Within MACE-MPA-0 (machine-learned potential), 8H-zinc(II) sulfide (under biaxial strain of -1.2% in the (11-20) plane) is found to have a ΔE vs. the undeformed cell of 2.231 meV/atom and an average in-plane stress (σxx + σyy)/2 (tensile > 0) of -1.478 GPa. Within r2SCAN, Cr3Pt7 (space group C2/m) is found to have an average volume per atom of 15 Å³ per atom. Cd5MgSTe5 (space group Pmm2) was studied in r2SCAN, where its hole effective mass (harmonic mean over directions) equals 0.281 m₀ and its median of the optical transition energies equals 4.891 eV. Within LDA, Ta2TiCo9 (space group R3m) is found to have an electronic DOS in a window of about ±0.4 eV centered on the Fermi energy of 1.285 states/eV per atom. Within HSE06, Li2ZnBr2I2 (space group P1) (-1% axial strain in the [010] direction) is found to have a longest Br bond length in the first coordination shell of 2.545 Å and a mean transverse strain ε_trans of 0.383 %. Within PET-OMat-S (machine-learned potential), In5AlP5Sb (space group P3m1) (+2% axial strain in the [1-100] direction) is found to have an average volume per atom of 27 Å³ per atom. Within r2SCAN+SOC, Zr5Ru4In (space group P4/mmm) is found to have a calculated energy band gap of 0.0 eV. MgHg4S2Se3 (space group R3m) was studied in SevenNet-0 (machine-learned potential), where its formation energy equals -0.4 eV atom⁻¹. Within r2SCAN, FeCo2NiPd (space group P-1) (P-1-type order, 60% pairs of dissimilar atoms) is found to have an electronic DOS in a window of about ±0.4 eV centered on the Fermi energy of 0.847 states/eV per atom, a spin polarisation of the electronic states near the Fermi level of -69.84 % and a maximum site-projected spin moment of 2.946 μB. Within PBEsol, RbTlZn2Sb2 (space group P-3m1) is found to have a calculated energy band gap of 0.3 eV. CdZn5S6 (space group R3) (+4.5% uniaxial strain along [11-20], other dimensions held) was studied in SOGGA, where its average electron effective mass equals 0.15 m₀. YSc6InN8 (space group C2/m) was studied in PBEsol, where its calculated smallest valence-to-conduction band gap at the same k-point equals 0.311 eV. Within LDA (VWN), NiCu2 (space group Cmmm) is found to have an electronic DOS in a window of about ±0.2 eV centered on the Fermi energy of 0.675 states/eV per atom. Ta9Cu (space group Cmmm) was studied in r2SCAN-L, where its calculated energy band gap equals 0.0 eV. Within PBEsol, SrEu4Ag5 (space group P4/mmm) is found to have a formation energy of -0.3 eV atom⁻¹. SrHOBr (space group C2/m) was studied in r2SCAN, where its Voigt–Reuss–Hill shear modulus equals 10.71 GPa, its VRH-averaged elastic modulus E equals 28.57 GPa, its Poisson's ratio (Voigt–Reuss–Hill average) equals 0.333, its longitudinal sound velocity vl (polycrystalline) equals 3.409 km/s and its aggregate shear-wave velocity VS equals 1.704 km/s. ZrV2Te4 (space group C2/m) was studied in PBEsol, where its formation energy equals -0.5 eV atom⁻¹. Within LDA, CsCuAs (space group C2/m) is found to have an electronic DOS in a window of about ±0.2 eV centered on the Fermi energy of 0.708 states/eV per atom. Zr3InN2 (space group P63/mmc) was studied in LDA (VWN), where its electronic DOS in a window of about ±0.4 eV centered on the Fermi energy equals 0.499 states/eV per atom. AuTaNbSb3 (space group I212121) was studied in HSE06, where its electronic DOS in a window of about ±0.4 eV centered on the Fermi energy equals 0.402 states/eV per atom. WFeIr6 (space group P4/mmm) was studied in PBEsol, where its electronic DOS in a window of about ±0.4 eV centered on the Fermi energy equals 0.711 states/eV per atom, its Voigt–Reuss–Hill shear modulus equals 215.1 GPa, its VRH-averaged elastic modulus E equals 535.5 GPa, its maximum site-projected spin moment equals 2.915 μB, its Poisson's ratio (Voigt–Reuss–Hill average) equals 0.245 and its longitudinal sound velocity vl (polycrystalline) equals 5.538 km/s. Within SG4, Hf15Ru (space group Pm-3m) is found to have an average volume per atom of 21 Å³ per atom. Within PBEsol, CsOsBr6 (space group R-3m) (P = 1 GPa) is found to have a magnetization M of 0.4 μB/atom. Within PET-OMAD-S (machine-learned potential), Rb2GeBr2I2 (space group I4/mmm) is found to have an elastic stiffness c44 of 2.42 GPa, a Poisson's ratio (Voigt–Reuss–Hill average) of 0.322, a longitudinal sound velocity vl (polycrystalline) of 2.444 km/s, an aggregate shear-wave velocity VS of 1.253 km/s and a Debye temperature from elastic wave velocities of 124.0 K. Within PBEsol, CdBe3S3Se (space group Amm2) is found to have an average electron effective mass of 0.38 m₀. SnZnSeTe (space group Cc) was studied in PBEsol, where its ρ_calc equals 5.969 g/cc, its average distance from each atom to its closest neighbor equals 2.579 Å, its unit-cell parameter a equals 8.434 Å, its lattice parameter b equals 10.83 Å, its lattice parameter c equals 6.354 Å and its conventional unit cell angle β equals 131.5 degrees. Within r2SCAN, Mn3Pd5 (space group P4/mmm) (ferromagnetic) is found to have an average volume per atom of 15 Å³ per atom. Within PBEsol, SnSi5 (space group P2/c) is found to have a lowest zone-center optical phonon frequency (negative if imaginary) of 77.14 cm⁻¹. Ta2Mo5 (space group R-3m) (under biaxial strain of -1% in the (10-10) plane) was studied in r2SCAN, where its strain perpendicular to the (10-10) plane equals 0.998 %. Within HSE06, Pb2HgSTeSe (space group Cm) is found to have a calculated energy band gap of 0.6 eV. Lu2C3N6 (space group C2/m) was studied in AM05 (remark: doubtful: it includes the strain energy of another functional's geometry), where its formation energy equals -0.8 eV atom⁻¹. Zr3Ni4 (space group I4/mmm) was studied in r2SCAN, where its average volume per atom equals 16 Å³ per atom.